First-principles data

sigma-5 (310)[001] symmetric tilt grain boundary in fcc Cu with F impurity (solute coverage of one atom per 0.81 nm²) was studied in RPBE (remark: only its sign in r2SCAN was checked against measurements), where its Rice-Wang change in work of separation per solute atom, solute at its most stable site on either fracture surface (negative if embrittling) equals -1.60 eV.
F at the coincidence interface of Rh(111) with N-terminated TiN(111) (one solute atom per 1.00 nm², matched at 16:13 surface cells, rotated by 13.9°, TiN strained by -0.4% and -0.4%) was studied in DFT-PBEsol (remark: the same calculation in r2SCAN missed its lab check; an idealized interface, with no sites tried inside the TiN; a lower, rearranged form isn't counted), where its Rice-Wang embrittlement energy per solute atom, signed negative for embrittlers and positive for cohesion enhancers, solute ending up on the Rh fracture surface equals -2.33 eV.
The reaction N-H* + Hf(NMe2)4 → N-Hf(NMe2)3* + HNMe2 (Hf(NMe2)4 = tetrakis(dimethylamido)hafnium) at a full inhibitor layer of benzotriazole (bound by benzotriazole + NH2* → C6H4N3* + NH3; 3.4 per nm²) on amorphous Si3N4 with 4.3 NH2 and 4.3 NH per nm² (1.16 nm² cell, gas at 10 Pa) was studied in transition-state theory on HSE06-D3(BJ)//r²SCAN+rVV10 (remark: not checked against measurements; from a constrained structure, not a true saddle; its edge-sharing tetrahedra may be unusually reactive; one patch of a glass that a learned potential made; the final products' energy is unknown; the slab has a lower form; with estimated vibrations), where its log10 of the net turnover frequency in s⁻¹ at 150 °C, neglecting competing reactions equals -50.2, its log10 of the net turnover frequency in s⁻¹ at 250 °C, neglecting competing reactions equals -41.9 and its log10 of the net turnover frequency in s⁻¹ at 350 °C, neglecting competing reactions equals -36.2.
an isolated pair of neutral Ar and Cu atoms (lowest electronic state found, spin-unrestricted) was studied in scalar-relativistic LDA (remark: unlike r2SCAN's), where its net unpaired electron count at an internuclear distance of 0.4 Å equals 1.
Within HSE06 on r²SCAN geometries, an O atom (neighbours Ga at 1.83 Å (which has 4 O), Zn at 1.95 Å (4 O), In at 2.06 Å (5 O); 2.53 Å from the defect) at an O vacancy (charge 0; the missing O was bonded to 1 In and 2 Zn; nearest metals Zn at 1.9 Å, In at 1.9 Å, Zn at 2.3 Å, Ga at 2.8 Å and Ga at 3.0 Å) in amorphous InGaZnO4 (remark: such values missed their lab check; a learned potential made the glass) is found to have a ¹⁷O quadrupole coupling C_Q (eQV_zz/h) of 5.88 MHz and an asymmetry η<sub>Q</sub> of the quadrupole coupling tensor of 0.42.
An O atom (bonded to 3 Ga; 2.83 Å from the defect) at an O vacancy holding one H (charge -1; as H on metal; the missing O was bonded to 1 In and 2 Ga; nearest metals Ga at 1.9 Å, In at 2.0 Å, Ga at 2.4 Å, Ga at 3.4 Å and Ga at 3.6 Å) in amorphous In-Ga-O with In:Ga = 1:5 was studied in DFT-r2SCAN (remark: such values missed their lab check; a learned potential made the glass; metals trap two of the electrons, and in HSE06 such forms are almost never as stable as charge +1), where its ¹⁷O quadrupole coupling C_Q (eQV_zz/h) equals 5.72 MHz and its asymmetry η<sub>Q</sub> of the quadrupole coupling tensor equals 0.36.
a free-standing (-101) film of 8 cation layers cut from monoclinic (P21/c) ZrO2 (at -1.5% biaxial strain, bare) was studied in one-shot HSE06 on r²SCAN+rVV10 orbitals and geometries (remark: this method missed its lab check; the k-mesh can miss a band edge), where its ionization energy from the bulk VBM averaged over both surfaces equals 7.51 eV.
the gas-phase ion-pair formation e⁻ + MoCl(CO)4 → MoCl(CO)3⁻ + CO⁺ + e⁻ was studied in B2GP-PLYP-D3(BJ)//ωB97X-D3(BJ) (remark: not checked against measurements), where its thermodynamic energy threshold E<sub>thr</sub> at 0 K equals 11.42 eV.
the Si-terminated HfSi(210) slab with SiClI<sub>3</sub> adsorbed (bulk axes b < c < a) was studied in RPBE//rev-vdW-DF2 (remark: the same calculation in rev-vdW-DF2 missed its lab check; an adsorbate has partly split; a pose with a barely broken bond is lower; some starts fell apart, so it may be short-lived), where its ΔE<sub>ads</sub> (negative for stable adsorption) equals -1.02 eV and its formation energy referenced to gas-phase HCl, SiH<sub>4</sub>, HI and H<sub>2</sub> equals -3.42 eV.
The reaction Si-N + H2 → Si-H + H-N of one molecule with one Si-N bond in hydrogenated amorphous silicon nitride (SiN:H) with 20% H (modelled as Si44N62H26) (at one 1.88 Å bond picked for a low transition state, with the attacked Si bonded to 4 N, and the leaving N to 3 Si at angles of 119° and 129° to the bond, in the product) was studied in r²SCAN+rVV10 (remark: the glass is a bond-switching model), where its r(Si_attacked–N_leaving) equals 2.95 Å, its r(Si_attacked–H_mol) for the molecule's attacking atom equals 1.46 Å, its distance between the attacking H of the molecule and the transferred H equals 1.93 Å and its internuclear distance r from the migrating H to the leaving-group N equals 1.02 Å.
Within transition-state theory on rev-vdW-DF2//r²SCAN+rVV10, H2 adsorbed on MoF<sub>6</sub>-treated amorphous HfO<sub>2</sub> (6.7 OH/nm², bearing MoF<sub>5</sub>* and F*, with one O transferred from the surface to Mo in the optimized geometry) (1.19 nm² supercell, gas pressure 10 Pa) (remark: not checked against measurements; one patch of a glass that a learned potential made; the precursor's own reaction is doubtful) is found to have a log₁₀ of the equilibrium fractional surface coverage of the undissociated molecule at 250 °C, reactions excluded of -8.0.
Within PBE0-D3(BJ)/SMD//B3LYP-D4, the aqueous reaction Si(CH3)3(NHSi(OH)3) + H3PO4 → Si(CH3)3(NH2) + Si(OH)3(OP(O)(OH)2) (solutes in molecular (undissociated) form, 1 M in pure water, implicit solvation only) (remark: checked against only a few measurements) is found to have a Gibbs free energy of reaction at 25 °C of -25.1 kJ/mol.